| Compound | Symmetry | Case | Method | Remark | Result |
|---|---|---|---|---|---|
| Ag2 Bi1 Sb1 Se4 | Imma | Ag_{Bi} | DFT-HSE06 | further charges may be stable | (1-/0) charge transition level above the VBM 0.00 eV; (1-/0) charge transition level below the CBM 0.66 eV; (2-/1-) charge transition level above the VBM 0.00 eV; (2-/1-) charge transition level below the CBM 0.66 eV |
| (10-1)-oriented As3 Bi4 S1 surface | Pm | outermost layer AsS, subsurface 2 Bi | r2SCAN+rVV10 | - | vacuum work function 4.0 eV |
| khatyrkite (CuAl₂) | - | Ti as a dilute alloying solute | DFT-r2SCAN | it replaces Al; with a chemical potential of 0.0 eV for the replaced atom | solution energy referenced to the solute's elemental chemical potential -0.43 eV |
| Bi2 In2 Y5 | Cmce | Sr as a dilute alloying solute | r2SCAN+rVV10 | it replaces Y; with a chemical potential of -0.63 eV for the replaced atom | solution energy referenced to the solute's elemental chemical potential -0.48 eV |